At the r2SCAN+rVV10 level, the reaction SiHCl3(g) → SiCl3* + H* (dissociative adsorption) at two neighbouring rebonded atoms at a step's foot (bare Si and bare Si) on clean vicinal Si(001)-2×1 with rebonded SB steps (4.73 nm² cell) (remark: a structure isn't fully relaxed; the steps were kept buckled, though a level form with spins is lower in some methods) shows a d(Si–Si) at the TS (bond formed) of 2.97 angstrom, a transition-state interatomic distance of the H–Si bond made in the reaction of 2.20 angstrom, a TS bond length of the Si–H bond that is cleaved of 1.54 angstrom and a lower bound on the imaginary frequency of the transition state of 167 cm^-1.